Q: What does HSE06 on r²SCAN geometries give for an O atom (bonded to 2 In and 1 Ga at 1.84 to 2.11 Å) in amorphous InGaZnO4 (cooled at 3 K/ps) (defect-free, quenched sample 3) (remark: such values missed their lab check; a learned potential made the glass)?
A: The ¹⁷O quadrupolar coupling constant C_Q is 6.25 MHz.

Task: estimate the LAK on r²SCAN geometries result for an O atom (bonded to 1 In and 2 Ga; 2.79 Å from the defect) at an O vacancy holding two H (charge +2; as one H on metal and a hydroxyl; the missing O was bonded to 1 In and 2 Ga; nearest metals Ga at 1.8 Å, Ga at 1.9 Å, In at 2.4 Å, Ga at 3.4 Å and In at 3.8 Å) in amorphous In-Ga oxide (In:Ga = 1:1) (remark: such values missed their lab check; a learned potential made the glass).
Answer: ¹⁷O quadrupolar coupling constant C_Q 4.62 MHz

Q: What does r²SCAN with semicore states give for an O atom (bonded to 3 Ga at 1.84 to 1.94 Å) in amorphous In-Ga-Zn-O (In:Ga:Zn = 4:2:3) (quenched sample no. 4, free of defects) (remark: such values missed their lab check; a learned potential made the glass)?
A: The ¹⁷O quadrupolar coupling constant C_Q is 4.44 MHz.

Task: estimate the r2SCAN result for an O atom (bonded to 2 Ga and 1 Zn; 2.90 Å from the defect) at interstitial H (charge +1; as a hydroxyl; nearest metals Ga at 2.3 Å, Zn at 2.4 Å, Ga at 3.3 Å, Zn at 3.3 Å and Zn at 3.4 Å) in amorphous In-Ga-Zn-O (In:Ga:Zn = 1:3:2) (remark: such values missed their lab check; a learned potential made the glass).
Answer: ¹⁷O quadrupolar coupling constant C_Q 6.28 MHz and electric field gradient asymmetry parameter 0.27

Q: What does HSE06 on r²SCAN geometries give for an O atom (bonded to 1 In, 1 Ga and 2 Zn; 3.02 Å from the defect) at an O vacancy holding two H (charge +2; as one H on metal and a hydroxyl; the missing O was bonded to 1 In and 3 Zn; nearest metals Zn at 1.7 Å, Zn at 2.2 Å, Zn at 2.2 Å, In at 2.5 Å and Zn at 3.0 Å) in amorphous In-Ga-Zn-O (In:Ga:Zn = 2:1:3) (remark: such values missed their lab check; a learned potential made the glass)?
A: The ¹⁷O quadrupolar coupling constant C_Q is 4.20 MHz.

Q: What does r2SCAN give for an O atom (bonded to 3 Ga; 2.56 Å from the defect) at an O vacancy (charge 0; the missing O was bonded to 3 Ga; nearest metals Ga at 1.4 Å, Ga at 1.5 Å, Ga at 2.3 Å, Ga at 2.7 Å and Ga at 3.4 Å) in amorphous In-Ga-O with In:Ga = 1:5 (remark: such values missed their lab check; a learned potential made the glass; includes a lasting rearrangement of the glass)?
A: The ¹⁷O quadrupolar coupling constant C_Q is 5.17 MHz and the electric field gradient asymmetry parameter is 0.55.

Task: estimate the HSE06 on r²SCAN geometries result for an O atom (bonded to 2 In, 1 Ga and 1 Zn; 3.90 Å from the defect) at an O vacancy (charge +2; the missing O was bonded to 2 In and 1 Ga; nearest metals Ga at 2.4 Å, In at 2.6 Å, Ga at 3.2 Å, In at 3.3 Å and Zn at 3.4 Å) in amorphous In-Ga-Zn oxide (In:Ga:Zn = 3:1:2) (remark: such values missed their lab check; a learned potential made the glass).
Answer: ¹⁷O quadrupolar coupling constant C_Q 3.42 MHz

Q: What does LAK on r²SCAN geometries give for an O atom (bonded to 2 Ga and 1 Zn; 2.56 Å from the defect) at an O vacancy holding two H (charge 0; as two H on metals; the missing O was bonded to 2 Ga and 2 Zn; nearest metals Zn at 1.8 Å, Ga at 2.0 Å, Ga at 2.1 Å, Zn at 2.3 Å and Ga at 3.3 Å) in amorphous Ga-Zn-O with Ga:Zn = 5:1 (remark: such values missed their lab check; a learned potential made the glass)?
A: The ¹⁷O quadrupolar coupling constant C_Q is 2.83 MHz.

Task: estimate the r2SCAN result for an O atom (bonded to 3 In and 1 Zn; 2.63 Å from the defect) at an O vacancy holding one H (charge -1; as H on metal; the missing O was bonded to 1 In, 1 Ga and 2 Zn; nearest metals Zn at 1.9 Å, Ga at 1.9 Å, In at 2.2 Å, Zn at 2.3 Å and Zn at 3.4 Å) in amorphous In-Ga-Zn-O (In:Ga:Zn = 5:1:6) (remark: such values missed their lab check; a learned potential made the glass; it may ionize in a larger cell; metals trap two of the electrons, and in HSE06 such forms are almost never as stable as charge +1).
Answer: ¹⁷O quadrupolar coupling constant C_Q 2.60 MHz and electric field gradient asymmetry parameter 0.52

Task: estimate the LAK on r²SCAN geometries result for an O atom (bonded to 3 Ga; 2.48 Å from the defect) at interstitial H (charge -1; as a hydroxyl; nearest metals Ga at 2.4 Å, Ga at 2.4 Å, Ga at 2.8 Å, Ga at 3.0 Å and Ga at 3.3 Å) in amorphous form of Ga2O3 (remark: such values missed their lab check; a learned potential made the glass; metals trap two of the electrons, and in HSE06 such forms are almost never as stable as charge +1; includes a lasting rearrangement of the glass).
Answer: ¹⁷O quadrupolar coupling constant C_Q 4.51 MHz

Q: What does HSE06 on r²SCAN geometries give for an O atom (bonded to 1 In and 2 Zn at 1.89 to 2.12 Å) in amorphous In-Zn oxide (In:Zn = 1:3) (defect-free, quenched sample 4) (remark: such values missed their lab check; a learned potential made the glass)?
A: The ¹⁷O quadrupolar coupling constant C_Q is -3.89 MHz.

Task: estimate the LAK on r²SCAN geometries result for an O atom (bonded to 1 In, 1 Ga and 1 Zn at 1.84 to 2.07 Å) in amorphous In-Ga-Zn-O (In:Ga:Zn = 2:1:1) (quenched sample no. 1, free of defects) (remark: such values missed their lab check; a learned potential made the glass).
Answer: ¹⁷O quadrupolar coupling constant C_Q 4.54 MHz

Q: What does r2SCAN give for an O atom (bonded to 1 In and 2 Ga at 1.80 to 2.10 Å) in amorphous In-Ga-Zn-O (In:Ga:Zn = 2:2:1) (quenched sample no. 1, free of defects) (remark: such values missed their lab check; a learned potential made the glass)?
A: The ¹⁷O quadrupolar coupling constant C_Q is 5.11 MHz and the electric field gradient asymmetry parameter is 0.65.

Q: What does LAK on r²SCAN geometries give for an O atom (bonded to 1 In and 3 Zn; 3.74 Å from the defect) at interstitial H (charge -1; as a hydroxyl; nearest metals Zn at 2.5 Å, Zn at 2.5 Å, Zn at 2.6 Å, Zn at 2.6 Å and In at 2.7 Å) in amorphous In-Zn-O with In:Zn = 1:2 (remark: such values missed their lab check; a learned potential made the glass; it may ionize in a larger cell; metals trap two of the electrons, and in HSE06 such forms are almost never as stable as charge +1)?
A: The ¹⁷O quadrupolar coupling constant C_Q is -3.31 MHz.